Calculated properties

crystal	space group	case	lab value	method	remark	formation enthalpy [eV/atom]
CaF2-type CoSi2	-	-	formation enthalpy = -24.6 kcal/mol (298 K)	DFT-PBE	-	-0.45
Bi2O2ClBr	P21/m	freestanding sheet, 1 layer	-	PBE+D3(BJ)	-	-1.30
Na3Ag2Cl5	C2/m	-	-	DFT-PBE	-	-1.29
MgHfB4	Pmmm	-	-	DFT-PBE	doubtful: it includes the strain energy of another functional's geometry	-0.53